Simulation summary

crystal & symmetry & theory & bulk modulus [GPa] \\
\hline
tetragonal Ca$_2$Pt$_7$GaSi$_3$ & I-4m2 & DFT-r2SCAN & 155 \\
monoclinic Tm$_4$O$_4$(BO$_3$)Cl & P2$_1$/c & DFT-r2SCAN & 122 \\
C14H12CuN6NiO2 & C2/c & r2SCAN+rVV10 & 28 \\
monoclinic La$_3$Ni$_2$Ga$_3$ & C2/m & DFT-r2SCAN & 65 \\
hexagonal SrNiAl$_9$ & P6$_3$/mmc & DFT-r2SCAN & 78 \\
tetragonal rubidium pentafluoroaluminate & P4/mmm & DFT-r2SCAN & 30 \\
Ti5Si4 & Pnma & DFT-r2SCAN & 150 \\
trigonal Mg$_6$RhAg$_2$ & P-3m1 & DFT-r2SCAN & 63 \\